formula  symmetry  case  theory  remark  result
alpha-GaN  -  Fe incorporated on the Ga sublattice (Fe_Ga)  HSE  this method missed its lab check  lowest stable charge -1 e
dissociation of adsorbed Ru(C2H5) into Ru* and C2H5* on Ru(10-11)  -  -  optB88-vdW//rev-vdW-DF2  this method puts whole depositions too far uphill  reaction energy (each species adsorbed separately) 0.16 eV
amorphous In-Ga-Zn-O (In:Ga:Zn = 4:2:3)  -  O atom (bonded to 4 In at 2.18 to 2.21 Å), defect-free, melt-quenched sample 4  HSE06 on r2SCAN geometries  such values missed their lab check; a learned potential made the glass  quadrupole coupling C_Q of ¹⁷O 1.50 MHz
the gas-phase reaction La(dmap)3 + H2O → La(OH)(dmap)2 + Hdmap  -  dmap: 1-dimethylamino-2-propoxo  transition-state theory on r2SCAN-D4//PBE0-D3(BJ)  not checked against measurements; the saddle lies below the separated products; the reactants first form a complex; the barrier from the reactants' complex may be much higher  log10 of the rate per molecule in s⁻¹ under 100 Pa of the co-reactant (200 °C) 4.8; log10 of the rate per molecule in s⁻¹ under 100 Pa of the co-reactant (300 °C) 5.7; log10 of the rate per molecule in s⁻¹ under 100 Pa of the co-reactant (400 °C) 6.3
LiF(100)  -  reaction Li* + F* + Al(CH3)3(g) → Li(CH3)* + AlF(CH3)2(g) at a top Li atom (originally bonded to 5 F), 1.18 nm² cell  r2SCAN+rVV10  not checked against measurements  reaction energy of the ligand's uptake 1.48 eV
wet-etch reaction in which aqueous OH⁻ breaks the Si-Si bond of silicon modeled as a SiH2(OH)-SiH(SiH3)2 cluster  -  3 extra explicit H2O, [etchant] = 1 M, direct route, no adduct  ωB97M-V/SMD//B3LYP-D4  this method missed its lab check  Gibbs energy of the reactant complex relative to the separated reactants (25 °C) -16.2 kJ/mol; Gibbs energy of the first transition state relative to the separated reactants (Si-O forms, Si-Si breaks and H transfer, 25 °C) 54.8 kJ/mol; Gibbs energy of the intermediate relative to the separated reactants (with the bond broken and a new group on the center, 25 °C) -35.6 kJ/mol; Gibbs energy of the second transition state relative to the separated reactants (H transfer, 25 °C) -20.8 kJ/mol; Gibbs energy of the product complex relative to the separated reactants (25 °C) -99.2 kJ/mol
B2 LuPd  -  r²SCAN geometry  r2SCAN + Boltzmann transport with a constant relaxation time  this method missed its lab check on Hall coefficients for a constant mean free path  ordinary weak-field Hall coefficient at 295 K (negative if electron-like) -0.693 ×10⁻¹⁰ m³/C
6-atom Pt nucleus on a substrate-free MoS2 monolayer with one S vacancy for every 16 top S sites  -  most stable structure located, not reacted with the substrate  HSE06+D3(BJ)//r2SCAN+rVV10  the same calculation in r2SCAN+rVV10 missed its lab check  binding energy per atom against free atoms (positive if bound) 4.47 eV
surface reaction CF2O_ads → CF2_ads + O_ads on single-crystal Ir(111)  -  -  r2SCAN+rVV10//rev-vdW-DF2  not checked against measurements  reaction energy (each species adsorbed separately) 0.03 eV
cubic TiN  Fm-3m  under [111] uniaxial compressive stress  r²SCAN  -  true compressive stress (at 0.8% compressive strain) 3.66 GPa; true compressive stress (at 2% compressive strain) 9.19 GPa; true compressive stress (at 4% compressive strain) 18.3 GPa; true compressive stress (at 6% compressive strain) 27.2 GPa; true compressive stress (at 8% compressive strain) 36.3 GPa; true compressive stress (at 10% compressive strain) 45.8 GPa
amorphous In-Ga-O with In:Ga = 1:1  -  O atom (bonded to 3 In and 1 Ga at 1.85 to 2.49 Å), defect-free, melt-quenched sample 3  r²SCAN  such values missed their lab check; a learned potential made the glass  quadrupole coupling C_Q of ¹⁷O -3.45 MHz; field-gradient asymmetry η 0.67
a-SiO2 with an OH site density of 4.1 sites/nm²  -  HfCl4 adsorbed on a full inhibitor layer of acetic acid (bound by AcOH + OH* → C2H3O2* + H2O; 3.4 per nm²), less one molecule per cell,, simulation cell cross-section 1.45 nm²  r2SCAN+rVV10  one patch of a glass that a learned potential made; the slab has a lower form  shortest distance from the molecule's Hf to an inhibitor's O 2.29 Å; height of the precursor's Hf above the undisturbed layer's top heavy atom -0.5 Å; net Bader charge of the adsorbed molecule -0.04 e
single NbOBr2 sheet adopting the NbOI2 crystal structure  -  at +1% biaxial strain, uniform polarization reversal at fixed lattice, s is the path length over all atoms  r2SCAN+rVV10  not checked against measurements  polar displacement of the metals along the metal-oxygen chain axis at s = 0.06 Å 0.14 Å; polar displacement of the metals along the metal-oxygen chain axis at s = 0.11 Å 0.11 Å; polar displacement of the metals along the metal-oxygen chain axis at s = 0.17 Å 0.07 Å; polar displacement of the metals along the metal-oxygen chain axis at s = 0.25 Å 0.01 Å; polar displacement of the metals along the metal-oxygen chain axis at s = 0.32 Å 0.00 Å
otherwise clean GaAs(110) surface  -  reaction PH3(g) + CH3* → PH2* + CH4(g) (exchange with a surface group; the molecule's H atom bonds to the surface group's C atom, and the rest of the molecule stays on the surface) at a surface Ga atom, co-adsorbed H on an adjacent As, slab supercell with 1.35 nm² surface area per side  transition-state theory on ωB97M-V//r2SCAN+rVV10  not checked against measurements  log10 of the rate of crossing the barrier in s⁻¹ (from the gas at 1 Torr, per free site, 400 °C) -2.6; log10 of the rate of crossing the barrier in s⁻¹ (from the gas at 1 Torr, per free site, 550 °C) -1.8; log10 of the rate of crossing the barrier in s⁻¹ (from the gas at 1 Torr, per free site, 700 °C) -1.1; log10 of the rate constant of crossing the barrier in s⁻¹ (from the adsorbed state, 400 °C) 1.7; log10 of the rate constant of crossing the barrier in s⁻¹ (from the adsorbed state, 550 °C) 3.6; log10 of the rate constant of crossing the barrier in s⁻¹ (from the adsorbed state, 700 °C) 4.8
otherwise bare Si(111) (2×2) adatom surface  -  reaction Cl* + H* → HCl(g) (recombinative desorption) at an adatom and the nearest rest atom (Si-Cl and Ge-H), periodic surface cell, 1.54 nm²  transition-state theory on HSE06-D3(BJ)//r2SCAN+rVV10  r2SCAN+rVV10 missed its lab check on barriers; the products lie above the transition state  log10 of the rate constant of crossing the barrier in s⁻¹ (400 °C) -1.5; log10 of the rate constant of crossing the barrier in s⁻¹ (600 °C) 2.0; log10 of the rate constant of crossing the barrier in s⁻¹ (800 °C) 4.2; log10 of the rate constant of crossing the barrier in s⁻¹ (1000 °C) 5.6
InGaZnO4 (amorphous, quench rate = 270 K/ps)  -  In atom (neighbours O at 2.07, 2.12, 2.14 and 2.16 Å; nearest metal Zn at 2.96 Å; 2.42 Å from the defect) at an O vacancy (charge +1; the missing O was bonded to 1 In, 1 Ga and 2 Zn; nearest metals Ga at 1.7 Å, In at 2.4 Å, Zn at 2.4 Å, Zn at 2.9 Å and Zn at 3.4 Å)  HSE06 on r2SCAN geometries  not checked against measurements; a learned potential made the glass; the structure isn't a minimum in HSE06; this method's Ga and In couplings were 30 to 70% too small in two measured radicals; the isotropic part lacks core polarization; this form is never the stable one in HSE06  isotropic ¹¹⁵In hyperfine coupling 317 MHz; principal ¹¹⁵In hyperfine value (smallest in size) 293 MHz; principal ¹¹⁵In hyperfine value (middle in size) 295 MHz; principal ¹¹⁵In hyperfine value (largest in size) 361 MHz
adsorbed Al(Me-amd)(C2H5) on IrAl(110) with Al/Ir termination  -  Me-amd: N,N'-dimethylacetamidinate  RPBE//rev-vdW-DF2  the same calculation in rev-vdW-DF2 missed its lab check  formation energy (against Al(s), CH4(g), NH3(g) and H2(g)) 5.35 eV
interstitial H near the interface of amorphous HfO2 on amorphous InGa3Zn2O8  -  6.0 Å into the amorphous HfO2 from interface 2, bonded to 1 O at charge +1, bonded to 2 Hf at charge -1  HSE  one site in one model  net spin moment (charge state +1) 0.00 μB; length of the H atom's shortest bond, to O (charge state +1) 0.981 Å; intrinsic atomic orbital (IAO) charge of the H atom (charge state +1) 0.36 e
O2/fluorinated α-Al2O3(0001) (15.3 bridging F nm⁻²)  -  molecular adsorption, coverage 0.73 nm⁻²  HSE06-D3//r2SCAN+rVV10  not checked against measurements  adsorption energy (negative if bound) -0.10 eV
amorphous Ga-Zn oxide (Ga:Zn = 5:1)  -  Ga atom (with a share of the trapped electrons; neighbours O at 1.85, 1.97 and 2.01 Å; nearest metal Ga at 2.58 Å; 1.45 Å from the defect) at an O vacancy (charge 0; the missing O was bonded to 3 Ga; nearest metals Ga at 1.4 Å, Ga at 1.5 Å, Ga at 2.1 Å, Ga at 3.2 Å and Ga at 3.3 Å)  r2SCAN ΔSCF  not checked against measurements; a learned potential made the glass  core-level Ga 2p binding-energy shift (relative to its element's mean in the defect-free film) -0.21 eV
AlMe3 adsorbed on bare tetragonal SrTiO3(001), TiO2-ended  -  molecular adsorption, coverage 0.83 nm⁻²  RPBE-D3//r2SCAN+rVV10  not checked against measurements; the real surface's reconstruction is left out; at best metastable, as a reacted form is lower in r2SCAN+rVV10  adsorption energy (against half a free Al2Me6 molecule) -1.64 eV
clean Ge(001)-(2×1) apart from the reaction site  -  reaction SiH2CH3* → SiH2* + CH3* (decomposition of an adsorbed fragment; the group's CH3 moves to a surface Ge atom that is two bonds from its site, and its Si atom bonds to a surface Ge atom that is two bonds from its site) at the two atoms of one dimer (Ge-SiH2CH3 and Ge-H), periodic surface cell, 2.56 nm²  r2SCAN+rVV10  a state with two lone dangling bonds may have a lower, spin-polarized form  zero-point correction to the reaction energy -0.01 eV
HfO2:(Nb,N) in the polar Pca2₁ phase, 3.12% cation-site Nb and 1.56% anion-site N  -  zero stress, one Hf31NbO63N special quasirandom structure (SQS)  r2SCAN+rVV10  -  mean Bader charge of Nb 2.78 e; mean Bader charge of Hf 2.73 e; mean Bader charge of O -1.36 e; mean Bader charge of N -1.60 e
free pair of neutral tungsten and bismuth atoms  -  lowest-lying state found, classical elastic scattering, repulsive part of the interaction, vs. relative kinetic energy  scalar-relativistic r2SCAN  not checked against measurements  momentum-transfer cross section (at 100 eV) 6.13 Å²; momentum-transfer cross section (at 300 eV) 3.99 Å²; momentum-transfer cross section (at 1000 eV) 2.33 Å²; momentum-transfer cross section (at 3000 eV) 1.35 Å²
the gas-phase dissociation Mo(CO)5(PF3)⁺ → Mo(CO)5⁺ + PF3  -  -  ωB97M-V//ωB97X-D3(BJ)  not checked against measurements; far from the other functionals  dissociation energy at 0 K 1.40 eV
fully strained Al0.25Ga0.75N on (0001) GaN  -  N atom (bonded to 1 H at 1.00 Å and 3 Ga at 1.95 Å; bonded to the added H; 6.4 Å into the GaN from the interface at the N face (000-1) of GaN) at interstitial H (charge +1; 5.4 Å into the GaN from the interface at the N face (000-1) of GaN) in a stack  r2SCAN ΔSCF on HSE06 geometries  atoms' shifts narrowly missed their lab check; one small model of the interface; the alloy is an ordered stand-in  core-level N 1s binding-energy shift (relative to the mean line inside the GaN without the defect) 1.25 eV
a single Mo adatom on Cu(100) with a quarter monolayer of S  -  -  GGA-PBEsol  the same calculation in r2SCAN+rVV10 missed its lab check on metal adatoms; the adatom is metastable, as it's lower once it enters or rearranges the surface; functionals disagree on its spin; the added element's arrangement is assumed  adsorption energy from the free atom (negative if bound) -4.299 eV
In2S3 monolayer (α-In2Se3 prototype)  -  uniform polarization reversal at fixed lattice, starting with the fourfold metal below and sixfold above, s is the path length over all atoms  r2SCAN+rVV10  not checked against measurements  energy relative to the start at s = 5.43 Å 0 meV per 5-atom cell
gas-phase reaction Zn(SiH3)2 → Zn(SiH3) + SiH3  -  -  a collision-limit estimate on PBE0-D3(BJ)  not checked against measurements  log10 of an upper bound on the high-pressure rate constant in s⁻¹ (200 °C) -11.0; log10 of an upper bound on the high-pressure rate constant in s⁻¹ (300 °C) -5.8; log10 of an upper bound on the high-pressure rate constant in s⁻¹ (400 °C) -2.2
V_O in a-In-Ga-Zn-O (In:Ga:Zn = 10:1:1)  -  177-atom model no. 4, E_F = E_CBM, chemical potential from ½O2  r²SCAN  a learned potential made the glass; not checked against measurements; the neutral vacancy may ionise in a larger cell  formation energy at the most stable site (charge 0) 2.48 eV
diamond cubic Si  -  substitutional F (F_Si), neutral charge state, 1 unpaired electron, off-site F, resembling a vacancy–interstitial pair  GGA-PBEsol  rough, as its spin state depends on the k-points  distance from F to Si (the nearest Si among the neighbors of F and of its starting site) 1.66 Å; distance from F to Si (the 2nd to 3rd nearest Si among the neighbors of F and of its starting site) 2.74 Å; distance from F to Si (the 4th nearest Si among the neighbors of F and of its starting site) 2.84 Å
amorphous In-Ga-Zn-O (In:Ga:Zn = 2:1:1)  -  Zn atom (bonded to 4 O at 1.88 to 2.07 Å), defect-free, melt-quenched sample 5  r2SCAN with semicore states  such values missed their lab check; a learned potential made the glass  quadrupole coupling C_Q of ⁶⁷Zn -26.7 MHz